crystal	case	functional	remark	initial-state O 1s binding-energy shift (relative to its element's mean in the defect-free film) [eV]	initial-state O 1s binding-energy shift (relative to the same atom without the defect) [eV]
amorphous InGaZnO4	O atom (bonded to 2 Ga and 1 Zn; 2.61 Å from the defect) at interstitial H (charge -1; as H on metal; nearest metals Zn at 1.7 Å, Zn at 1.7 Å, Ga at 2.8 Å, Zn at 3.4 Å and Ga at 3.5 Å)	r2SCAN	not checked against measurements; a learned potential made the glass; usually not the lowest form at this charge; includes a lasting rearrangement of the glass; without the cell's charged background, about 0.2 eV higher per unit of positive charge; with the core hole its sign may differ	0.06	-0.02